## Rb2AcPuO6 [No. 225]
DFT (r2SCAN) results
total magnetic moment per atom: 0.00 Bohr magnetons per atom

## BiAlTeO6 [No. 163]
DFT (r2SCAN) results
shear modulus: 77.6 GPa
Young's modulus E: 200 GPa
Poisson's ratio: 0.29
volumetric mass density: 6.81 g cm⁻³
bulk modulus (K): 152 GPa
elastic anisotropy index Aᵁ: 0.66

## Y2Ni2Al [No. 15]
DFT (r2SCAN) results
ε_2^inter(3 eV): 11
ε_2^inter(5 eV): 5.6

## W4Cr [No. 87]
DFT (r2SCAN) results
V_zz(W): 4.06 ×10²¹ V/m²
EFG asymmetry parameter η at the W site: 0.72
V_zz(Cr): 0.71 ×10²¹ V/m²
EFG asymmetry parameter η at the Cr site: 0.00
size of the Cr NMR quadrupolar coupling C_Q: 2.56 MHz
highest nuclear quadrupole resonance frequency of chromium: 1.28 MHz

## Ba3Mg7In2 [No. 10]
DFT (r2SCAN) results
remark: metallic, and in good metals electrons carry most of the heat
K/G: 1.67
compressional wave velocity: 3.68 km/s
shear wave velocity: 2.13 km/s
average acoustic velocity: 2.36 km/s
T_D: 219 K
κ_ph,min: 0.43 W/(m K)

## double perovskite La2ZnRhO6
r²SCAN shifted to the HSE06 gap results
long-wavelength refractive index: 2.65
high-frequency dielectric constant: 7.01
refractive index at a wavelength of 589 nm: 1.28
long-wavelength refractive-index anisotropy: 0.236
refractive-index anisotropy at 589 nm: 1.071
energy at which direct absorption first reaches 1 per micrometre: 1.57 eV

## AcScGa2O6 [No. 148]
DFT (r2SCAN) results
hull distance: 98 meV/atom
E_coh: 5.90 eV/atom
volumetric mass density: 6.01 g cm⁻³
formation energy E_f calculated with spin–orbit coupling (SOC): -2.868 eV/atom

## K2(NO2)(NO3) [No. 1]
DFT (r2SCAN) results
shortest N–O bond length: 1.25 angstrom
shortest K–O bond length: 2.71 angstrom

## La2Y3S4 [C2/m]
DFT (r2SCAN) results
ε_2^inter(3 eV): 4.2
ε_2^inter(5 eV): 3.6

## Nb2Mn3Ga [No. 5]
DFT (r2SCAN) results
remark: metallic, and in good metals electrons carry most of the heat
K/G: 1.27
compressional wave velocity: 5.66 km/s
shear wave velocity: 3.51 km/s
average acoustic velocity: 3.87 km/s
T_D: 468 K
κ_ph,min: 1.2 W/(m K)

## Li3CeNp2S6 [C2/m]
DFT (r2SCAN) results
shortest Li–S bond length: 2.73 angstrom
shortest Np–S bond length: 2.81 angstrom
shortest Ce–S bond length: 2.84 angstrom

## Cu3PtO6 [P1]
r²SCAN+U results
mean atomic volume: 10.2 Å^3/atom